compound  case  method  remark  result
MoS2  struck Mo lattice atom, 2H polytype, bonded to 6 S, 150-atom supercell at 0 K, r2SCAN+rVV10 lattice, recoil along [-1 0.52 0.48 0.11], 36° off a bond direction, passing 0.9 Å from the Mo atom 3.0 Å ahead, single trajectory at 32.6 eV recoil  r²SCAN molecular dynamics  -  PKA kinetic energy at t = 69.84 fs 0.96 eV; PKA kinetic energy at t = 102.45 fs 0.49 eV; PKA kinetic energy at t = 152.5 fs 1.47 eV; PKA kinetic energy at t = 226.63 fs 0.37 eV; PKA kinetic energy at t = 340.13 fs 0.22 eV; PKA kinetic energy at t = 510.38 fs 0.06 eV
Ir(MeCp)(chd) adsorbed on Ir(100)  chd: 1,3-cyclohexadiene  r²SCAN+rVV10//rev-vdW-DF2  the same calculation in rev-vdW-DF2 missed its lab check; an adsorbate's ring lies on the surface, and has nearly left its metal  energy of adsorption (negative = exothermic) -5.21 eV; formation energy with Ir(s), CH4(g) and H2(g) as reference states 9.98 eV
cubic Dy2O3  Re on the Dy site (Re_Dy), Wyckoff 8a site with 6 O neighbours, mean distance 2.28 Å, under the most favourable growth conditions, Δμ_Re = 0 eV and Δμ_Dy = -5.42 eV relative to the elemental phases  r²SCAN with HSE06 band edges  the guest's 4f shell is frozen; not checked against measurements  defect formation energy of the +3 charge state for E_F at the valence band edge -5.84 eV; defect formation energy of the +2 charge state for E_F at the valence band edge -4.00 eV; defect formation energy of the +1 charge state for E_F at the valence band edge -1.66 eV; defect formation energy of the 0 charge state for E_F at the valence band edge 2.75 eV; defect formation energy of the -1 charge state for E_F at the valence band edge 8.04 eV; defect formation enthalpy with the Fermi energy at midgap 1.07 eV
a-Al2O3 on a-InGaZn4O7  O atom (bonded to 1 H at 0.99 Å and 2 Al at 1.78 to 1.85 Å; bonded to the added H; 2.4 Å into the amorphous Al2O3 from the interface) at an O vacancy with added H (charge +3; 2.6 Å into the amorphous Al2O3 from the interface) in a stack  PBEsol ΔSCF on HSE06 geometries  atoms' shifts narrowly missed their lab check; one small model of the interface; includes a wider rearrangement of the stack; atoms move off their sites; the passivant doesn't stay bonded at the defect  O 1s chemical shift from the average binding energy in the bulk-like region of the amorphous Al2O3 in the absence of the defect 2.11 eV; initial-state (IS) core-level shift ΔE_IS of O 1s, with the mean binding energy inside the defect-free amorphous Al2O3 taken as zero 1.65 eV; final-state relaxation component of the oxygen 1s photoemission shift from the average line inside the amorphous Al2O3 before the defect is introduced 0.46 eV
bare Al(111)  O atom (bonded to C and Si; O-C 1.44 Å, O-Si 1.61 Å; one of 2 alike) of intact adsorbed Si(OEt)4, coverage 0.91 per nm²  r²SCAN on r²SCAN+rVV10 geometries  -  Bader charge on O in the ground state -1.39 e
Al(CH3CH(CH3)O)(CH3)F(g) + HF(g) → Al(CH3CH(CH3)O)F2(g) + CH4(g)  -  transition-state theory with Eckart tunneling on PBE0-D3(BJ)//ωB97X-D3(BJ)  the same calculation in ωB97M-V missed its lab check on rates; overstated, as the saddle lies below the reactants  log₁₀ of the rate coefficient in cm³ molecule⁻¹ s⁻¹ at 100 °C in the high-pressure limit -10.7; log₁₀ of the rate coefficient in cm³ molecule⁻¹ s⁻¹ at 200 °C in the high-pressure limit -11.2; log₁₀ of the rate coefficient in cm³ molecule⁻¹ s⁻¹ at 300 °C in the high-pressure limit -11.5; log₁₀ of the rate coefficient in cm³ molecule⁻¹ s⁻¹ at 400 °C in the high-pressure limit -11.7
4H-SiC:Tl (P63mc, 1.56% of C sites, [Tl] = 7.6×10²⁰ cm⁻³)  ordered neutral h-site dopants, 4 Si neighbors, undoped-host lattice (r2SCAN), site sym. 3m, w/o SOC  HSE06 on r²SCAN geometries  not checked against measurements; another form is close in energy, and other methods may prefer it  VBM shift upon doping, with host-core alignment -0.117 eV; Bloch spectral weight of the VB edge 86 %; proportion of the VBM wavefunction residing on Tl 0.6 %; valence band edge spin splitting (minority minus majority) 0.011 eV; E_C(doped) − E_C(undoped) with the host cores aligned 0.012 eV; Bloch character retained by the conduction band edge 93 %
I/TiN(100) with 5.6 I atoms nm⁻² adsorbed on the originally clean surface  removal of one surface atom as TiI4(g), in-plane supercell area: 0.71 nm2  rev-vdW-DF2//r²SCAN+rVV10  not checked against measurements; an upper bound  E_removal (easiest site found, any ligands from the surface) 5.54 eV